{"formula": "acetic acid adsorbed on bare TiN(111), ending in Ti", "case": "coverage 1.08 per nm², intact", "xc": "r2SCAN+rVV10", "remark": "the slab's magnetism is unchecked; the slab's magnetism is probably much exaggerated; at best metastable, as a reacted form is lower in r2SCAN+rVV10", "shortest O_ads–Ti_surf bond distance [Å]": 2.05, "shortest C_ads–Ti_surf bond distance [Å]": 2.14, "maximum change in C–O bond length upon adsorption [Å]": 0.218, "maximum change in C–H bond length upon adsorption [Å]": 0.014, "largest change in C-C bond length on adsorption [Å]": -0.009}